First-principles data

LaInSe2 [Amm2] by DFT (LDA) -> bulk modulus 69 GPa
Ta2VSiC4 [P3m1] by MACE-MPA-0 (machine-learned potential) -> bulk modulus 192 GPa
SrLaAg2Ge2 [P-3m1] by SevenNet-l3i5 (machine-learned potential) -> bulk modulus 52 GPa
MgCdZn2Te4 [P-4m2] by PET-OMat-S (machine-learned potential) -> bulk modulus 38 GPa
Zr5Zn [P-62m] by DFT-HSE06 -> bulk modulus 94 GPa
CaRu2Sb2 [I4/mmm] by DFT-HSE06 -> bulk modulus 106 GPa
Mn2GaBi3 [P-4m2] by PET-OMat-S (machine-learned potential) -> bulk modulus 59 GPa
KGaTe2 [I4/mcm] by DFT-PBEsol -> bulk modulus 21 GPa
Zn2SnSiAs3P [P1] by MACE-MPA-0 (machine-learned potential) -> bulk modulus 69 GPa
Ga2Al4P3Sb3 [P3m1] by DFT-PBEsol -> bulk modulus 63 GPa
LuNbN2 [P6_3/mmc] by DFT-HSE06 -> bulk modulus 267 GPa
W6AlGe [Pm-3] by DFT-PBEsol -> bulk modulus 277 GPa
LuInAl2O6 [P-3m1] by DFT-PBEsol -> bulk modulus 194 GPa
BaSrCo2Ga2Sn4 [Amm2] by PET-OMat-S (machine-learned potential) -> bulk modulus 57 GPa
K3TaS2Se2 [Fmm2] by DFT-PBEsol -> bulk modulus 17 GPa
Bi4As2SeS3 [Cm] by DFT-PBEsol -> bulk modulus 40 GPa